Simulation summary

Task: estimate the optB88-vdW//rev-vdW-DF2 result for the reaction ScCp3(g) + 63/5 Al(CH3)2Cl(g) → Al3Sc(s) + 33/10 AlCp(g) + 63/10 Al(CH3)Cl2(g) + 3/2 H2(g) + 87/5 CH3(g) (remark: this method missed its lab check, putting depositions too far uphill).
Answer: electronic energy change of the reaction, ΔE 36.95 eV, free energy change of the reaction at 200 °C, 1 bar of each gas 26.07 eV, free energy change of the reaction at 300 °C, 1 bar of each gas 24.20 eV and free energy change of the reaction at 400 °C, 1 bar of each gas 22.35 eV

Q: What does rev-vdW-DF2 give for the reaction Ir(cod)Cp(g) + 33/2 O2(g) → Ir(s) + 13 CO2(g) + 3/2 H2(g) + 7 H2O(g) (cod: 1,5-cyclooctadiene) (remark: this method missed its lab check, putting depositions too far uphill)?
A: The electronic energy change of the reaction, ΔE is -68.59 eV, the free energy change of the reaction at 200 °C, 1 bar of each gas is -70.94 eV, the free energy change of the reaction at 300 °C, 1 bar of each gas is -71.46 eV and the free energy change of the reaction at 400 °C, 1 bar of each gas is -72.00 eV.

Task: estimate the RPBE//rev-vdW-DF2 result for the reaction Co(iPr-amd)2(g) + 9/5 SiH(CH3)3(g) → Co(s) + 9/5 Si(CH3)3(N(C(CH3)(NCH(CH3)2))(CH(CH3)2))(g) + 2/5 HCN(g) + 6/5 CH4(g) (iPr-amd: N,N'-diisopropylacetamidinate) (remark: this method missed its lab check, putting depositions too far uphill).
Answer: electronic energy change of the reaction, ΔE -1.55 eV, free energy change of the reaction at 200 °C, 1 bar of each gas -1.81 eV, free energy change of the reaction at 300 °C, 1 bar of each gas -1.88 eV and free energy change of the reaction at 400 °C, 1 bar of each gas -1.95 eV

Q: What does RPBE//rev-vdW-DF2 give for the reaction Ru(tmm)(CO)3(g) + 13/3 O2(g) → Ru(s) + 4 CO2(g) + 3 CO(g) + 7/3 H2(g) + 2/3 H2O(g) (tmm: trimethylenemethane) (remark: this method missed its lab check, putting depositions too far uphill)?
A: The electronic energy change of the reaction, ΔE is -15.03 eV, the free energy change of the reaction at 200 °C, 1 bar of each gas is -18.34 eV, the free energy change of the reaction at 300 °C, 1 bar of each gas is -18.93 eV and the free energy change of the reaction at 400 °C, 1 bar of each gas is -19.53 eV.

Task: estimate the RPBE//rev-vdW-DF2 result for the reaction 1/2 [Cu(Me-amd)]2(g) + 1/2 H2(g) → Cu(s) + HMe-amd(g) (HMe-amd: N,N'-dimethylacetamidine, Me-amd: N,N'-dimethylacetamidinate) (remark: this method missed its lab check, putting depositions too far uphill).
Answer: electronic energy change of the reaction, ΔE -0.69 eV, free energy change of the reaction at 200 °C, 1 bar of each gas -0.76 eV, free energy change of the reaction at 300 °C, 1 bar of each gas -0.79 eV and free energy change of the reaction at 400 °C, 1 bar of each gas -0.82 eV

Q: What does rev-vdW-DF2 give for the reaction NiCp2(g) + 10 H2O2(g) → Ni(s) + 10 CO2(g) + 15 H2(g) (remark: this method missed its lab check, putting depositions too far uphill)?
A: The electronic energy change of the reaction, ΔE is -27.48 eV, the free energy change of the reaction at 200 °C, 1 bar of each gas is -37.89 eV, the free energy change of the reaction at 300 °C, 1 bar of each gas is -39.49 eV and the free energy change of the reaction at 400 °C, 1 bar of each gas is -41.10 eV.

Task: estimate the RPBE//rev-vdW-DF2 result for the overall reaction Mo(PF3)6(g) + O2(g) = Mo(s) + 2POF3(g) + 4PF3(g) (remark: this method missed its lab check, putting depositions too far uphill).
Answer: electronic energy change of the reaction, ΔE -3.30 eV, free energy change of the reaction at 200 °C, 1 bar of each gas -6.72 eV, free energy change of the reaction at 300 °C, 1 bar of each gas -7.37 eV and free energy change of the reaction at 400 °C, 1 bar of each gas -8.01 eV

Q: What does r2SCAN+rVV10//rev-vdW-DF2 give for the reaction 2 Ni(EtCp)2(g) + SiH3Cl(g) → Ni2Si(s) + 4 cyclo[C(CHCH3)CHCHCHCH](g) + 3 H2(g) + HCl(g) (remark: this method missed its lab check, putting depositions too far uphill)?
A: The electronic energy change of the reaction, ΔE is 3.13 eV, the free energy change of the reaction at 200 °C, 1 bar of each gas is -0.81 eV, the free energy change of the reaction at 300 °C, 1 bar of each gas is -1.49 eV and the free energy change of the reaction at 400 °C, 1 bar of each gas is -2.19 eV.

Q: What does r2SCAN+rVV10//rev-vdW-DF2 give for the reaction Zr(N(CH3)2)3Cp(g) + 2 SiHCl3(g) + 3 H2(g) → ZrSi2(s) + 3 CH3NCH2(g) + 5/2 C2H4(g) + 6 HCl(g) (remark: this method missed its lab check, putting depositions too far uphill)?
A: The electronic energy change of the reaction, ΔE is 9.24 eV, the free energy change of the reaction at 200 °C, 1 bar of each gas is 4.91 eV, the free energy change of the reaction at 300 °C, 1 bar of each gas is 4.06 eV and the free energy change of the reaction at 400 °C, 1 bar of each gas is 3.21 eV.

Task: estimate the rev-vdW-DF2 result for the reaction Co(Me-amd)2(g) + 6 SiH2Cl2(g) → CoSi2(s) + 4 SiHCl3(g) + 2 C2H2(g) + 4 HCN(g) + 9 H2(g) (Me-amd: N,N'-dimethylacetamidinate) (remark: this method missed its lab check, putting depositions too far uphill).
Answer: electronic energy change of the reaction, ΔE 9.28 eV, free energy change of the reaction at 200 °C, 1 bar of each gas 0.33 eV, free energy change of the reaction at 300 °C, 1 bar of each gas -1.18 eV and free energy change of the reaction at 400 °C, 1 bar of each gas -2.72 eV

Q: What does RPBE//rev-vdW-DF2 give for the gas-to-solid reaction forming one TiSi2(s) from TiI4(g) and 10 SiH2I2(g), with 8 SiHI3(g) and 6 H2(g) as by-products (remark: this method missed its lab check, putting depositions too far uphill)?
A: The electronic energy change of the reaction, ΔE is 0.61 eV, the free energy change of the reaction at 200 °C, 1 bar of each gas is -0.57 eV, the free energy change of the reaction at 300 °C, 1 bar of each gas is -0.77 eV and the free energy change of the reaction at 400 °C, 1 bar of each gas is -1.00 eV.

Task: estimate the optB88-vdW//rev-vdW-DF2 result for the reaction 1/2 [ScBr3]2(g) + 5/2 SiH3N(CH3)2(g) → ScSi(s) + 5/2 CH3NCH2(g) + 3/2 SiBr2(g) + 5 H2(g) (remark: this method missed its lab check, putting depositions too far uphill).
Answer: electronic energy change of the reaction, ΔE 7.02 eV, free energy change of the reaction at 200 °C, 1 bar of each gas 2.72 eV, free energy change of the reaction at 300 °C, 1 bar of each gas 1.97 eV and free energy change of the reaction at 400 °C, 1 bar of each gas 1.20 eV

Task: estimate the optB88-vdW//rev-vdW-DF2 result for the reaction WH2Cp2(g) + 5 N2H4(g) → W(s) + 10 HCN(g) + 11 H2(g) (remark: this method missed its lab check, putting depositions too far uphill).
Answer: electronic energy change of the reaction, ΔE 9.41 eV, free energy change of the reaction at 200 °C, 1 bar of each gas -3.66 eV, free energy change of the reaction at 300 °C, 1 bar of each gas -5.78 eV and free energy change of the reaction at 400 °C, 1 bar of each gas -7.93 eV

Q: What does r2SCAN+rVV10//rev-vdW-DF2 give for the reaction Rh(Me-amd)(CO)2(g) + O2(g) → Rh(s) + CH3NC(CH3)NCH2(g) + 2 CO2(g) + 1/2 H2(g) (Me-amd: N,N'-dimethylacetamidinate) (remark: this method missed its lab check, putting depositions too far uphill)?
A: The electronic energy change of the reaction, ΔE is -3.78 eV, the free energy change of the reaction at 200 °C, 1 bar of each gas is -4.67 eV, the free energy change of the reaction at 300 °C, 1 bar of each gas is -4.83 eV and the free energy change of the reaction at 400 °C, 1 bar of each gas is -5.00 eV.

Q: What does optB88-vdW//rev-vdW-DF2 give for the reaction Pt(CH2CHCH2)2(g) + 1/2 O2(g) → Pt(s) + 2 CH2CCH2(g) + H2O(g) (remark: this method missed its lab check, putting depositions too far uphill)?
A: The electronic energy change of the reaction, ΔE is -0.66 eV, the free energy change of the reaction at 200 °C, 1 bar of each gas is -2.04 eV, the free energy change of the reaction at 300 °C, 1 bar of each gas is -2.30 eV and the free energy change of the reaction at 400 °C, 1 bar of each gas is -2.55 eV.